{"formula": "CaGa₂Al₂", "sg": "P4/nmm, No. 129", "xc": "r2SCAN", "formation energy [eV per atom]": -0.37}
{"formula": "V₂MoRu", "sg": "P4/mmm, No. 123", "xc": "PBEsol", "density of states within about 0.2 eV of the Fermi level [states/eV per atom]": 0.495, "mean Fermi velocity [10⁵ m/s]": 4.618, "shear modulus (Hill average) [GPa]": 119.3, "Young's modulus (Hill average) [GPa]": 311.0, "elastic constant C11 [GPa]": 410.3, "elastic constant C12 [GPa]": 217.7}